Calculated properties

r2SCAN gives V2ReO6 (space group P-31m) a total magnetic moment per atom of 0.56 μB/atom.
PBE gives Sc2O3 (space group #60) a total magnetic moment per atom of 0.00 μB/atom.
PBE predicts that Ba3CdS4 (space group I-43m) has a total magnetic moment per atom of 0.00 μB/atom.
r2SCAN predicts that FeRh4 (space group #87) has a total magnetic moment per atom of 0.00 μB/atom.
r2SCAN+U gives Na2Fe2O5 (space group #55) a total magnetic moment per atom of 0.00 μB/atom.
r2SCAN gives Sr2Ag2I (space group #187) a total magnetic moment per atom of 0.00 μB/atom.
r2SCAN gives Li2C3Se (space group #155) a total magnetic moment per atom of 0.00 μB/atom.
HSE06 predicts that K2AgSb (space group #63) has a total magnetic moment per atom of 0.00 μB/atom.
PBE predicts that CsGaSe2 (space group #122) has a total magnetic moment per atom of 0.00 μB/atom.
r2SCAN predicts that HfC (space group P63/mmc) has a total magnetic moment per atom of 0.00 μB/atom.
r2SCAN predicts that W2CoOsB2 (space group #26) has a total magnetic moment per atom of 0.00 μB/atom.
PBEsol predicts that MgTiTe2 (space group #164) has a total magnetic moment per atom of 0.00 μB/atom.
r2SCAN+U+rVV10 predicts that AgMnO2 (space group #12) has a total magnetic moment per atom of 0.00 μB/atom.
r2SCAN predicts that Cs4CoO2Te (space group #65) has a total magnetic moment per atom of 0.00 μB/atom.
r2SCAN predicts that CaY4ON4 (space group I4/mmm) has a total magnetic moment per atom of 0.00 μB/atom.
r2SCAN+D4 predicts that PtSe2 (space group P21/c) has a total magnetic moment per atom of 0.00 μB/atom.
r2SCANh gives Li4MgSeO6 (space group #5) a total magnetic moment per atom of 0.00 μB/atom.
r2SCAN gives Li2NiTiO4 (space group Imma) a total magnetic moment per atom of 0.00 μB/atom.
r2SCAN predicts that Ba3Zr2TeO9 (space group #164) has a total magnetic moment per atom of 0.00 μB/atom.
r2SCAN predicts that AgFe2O4 (space group P2/m) has a total magnetic moment per atom of 1.00 μB/atom.
r2SCANh predicts that Li3CuS4 (space group #121) has a total magnetic moment per atom of 0.00 μB/atom.
r2SCAN+rVV10 predicts that alfredopetrovite (Al2(SeO3)3·6H2O) has a total magnetic moment per atom of 0.00 μB/atom.
r2SCAN predicts that Cu3Au-type La3In has a total magnetic moment per atom of 0.24 μB/atom.
r2SCAN+D4 predicts that NO2I (space group #100) has a total magnetic moment per atom of 0.00 μB/atom.
r2SCAN gives fergusonite YNbO4 a total magnetic moment per atom of 0.00 μB/atom.
r2SCAN+rVV10 predicts that Mo3TeSe3 (space group #148) has a total magnetic moment per atom of 0.00 μB/atom.
r2SCAN gives Fe3O4 (space group Imma) a total magnetic moment per atom of 0.57 μB/atom. As measured, Fe3O4 (inverse spinel, Fd-3m) has a saturation moment per atom of 0.583 μB.
r2SCAN+rVV10 predicts that CuFe2O2Cl4 (space group #84) has a total magnetic moment per atom of 0.00 μB/atom.
PBE predicts that Cs2NbSCl5 (space group I4mm) has a total magnetic moment per atom of 0.00 μB/atom.
PBE predicts that CsPbLuF6 (space group #4) has a total magnetic moment per atom of 0.00 μB/atom.
r2SCAN+rVV10 predicts that AlHSe (space group P3m1) has a total magnetic moment per atom of 0.00 μB/atom.
r2SCAN gives SmCd2Ga2 (space group #51) (remark: 4f moments left out) a total magnetic moment per atom of 0.00 μB/atom.